Computed values

With r²SCAN with semicore states, we obtain for an O atom (bonded to 2 In and 2 Zn at 2.01 to 2.22 Å) in amorphous InGaZnO4 quenched at 270 K/ps (quenched, defect-free, sample ID 8) (remark: such values missed their lab check; a learned potential made the glass) a NQCC C_Q for ¹⁷O of 1.38 MHz. Calculations on an O atom (bonded to 4 Zn; 3.13 Å from the defect) at an O vacancy (charge 0; the missing O was bonded to 4 Zn; nearest metals Zn at 1.6 Å, Zn at 1.7 Å, Zn at 1.7 Å, Zn at 1.9 Å and Zn at 3.7 Å) in amorphous Ga-Zn-O with Ga:Zn = 1:5 with r²SCAN (remark: not checked against measurements; a learned potential made the glass; with the core hole its sign may differ) yield an initial-state O 1s binding energy relative to the average for oxygen in the defect-free film of -0.04 eV and an initial-state O 1s core-level shift (CLS) from the same atom's binding energy in the pristine structure of -0.01 eV. Calculations on zirconium-doped tetragonal HfO2 (P42/nmc) at 75% cation substitution, dopants stacked in consecutive adjacent cation planes normal to the polar structure's c axis (relaxed lattice, Zr24Hf8O64 simulation cell) with r²SCAN+rVV10 yield a V/N_cation of 33.42 Å3. Calculations on an N atom (in N2; bonded to N) of reacted N2O (split into N2 (on Ti) and O (on Si and Ti)) on pristine C54 TiSi2(001) (adsorbed at an areal density of 0.64/nm²) with RPBE ΔSCF on r²SCAN+rVV10 geometries (remark: its lab check passed, but had no case like this; the thin slab distorts; the surface is metastable, as it has a lower form; other products may be lower) yield a N 1s binding energy (referenced to the Fermi level, calibrated to one measured line) of 398.74 eV. Calculations on an In atom (neighbours O at 2.11, 2.21, 2.22, 2.51 and 2.60 Å; nearest metal Zn at 3.08 Å; 1.88 Å from the defect) with the most spin in its sphere at an O vacancy (charge +1; the missing O was bonded to 4 In; nearest metals In at 1.9 Å, In at 2.2 Å, In at 2.7 Å, In at 2.7 Å and Zn at 3.1 Å) in amorphous In-Zn-O with In:Zn = 1:1 with HSE06 on r²SCAN geometries (remark: a learned potential made the glass; it may ionize in a larger cell; this form is never the stable one in HSE06) yield a s-projected atomic spin population (PAW sphere) of 0.139 electrons, a p-electron spin moment of the atom within its PAW sphere of 0.052 electrons and a d-orbital spin population in the atom's PAW sphere of 0.005 electrons. Calculations on H2O adsorbed on a full inhibitor layer of 3-hexyne (bound by hexyne + H* → C6H11*; 3.0 per nm²) on hydroxylated monoclinic ZrO2(-111), with 4.5 bridging OH per nm² (1.33 nm² cell) with r²SCAN+rVV10 yield a change in the surface-normal dipole moment per cell on adsorption, positive if its positive end is on the vacuum side of -0.03 e Å, a ΔZPE for adsorption of 0.12 eV and a harmonic adsorption entropy at 250 °C and 1 bar of -160 J/(mol K). With r²SCAN-D4//ωB97X-D3(BJ), we obtain for the gas-phase dissociative ionization e⁻ + Hf(MeCp)2Me(OMe) → Hf(MeCp)2(OMe)⁺ + CH3 + 2 e⁻ (remark: not checked against measurements) a thermodynamic threshold energy at 0 K of 7.93 eV. Calculations on CH3F on Si-terminated NbSi2(10-12) with detailed balance with unit sticking on optB88-vdW//rev-vdW-DF2 (remark: the same calculation in rev-vdW-DF2 missed its lab check on binding energies) yield a log10 k_des (s⁻¹) at 200 °C of 12.5, a log10 k_des (s⁻¹) at 300 °C of 12.8 and a log10 k_des (s⁻¹) at 400 °C of 12.9.